DFT results

At the optB88-vdW level, Pt2TiHfSe6Te2 (#1) (remark: doubtful: it includes the strain energy of another functional's geometry) shows a formation energy referenced to the Cm phases of TiPtSe3Te and HfPtSe3Te of 1.340 meV atom⁻¹.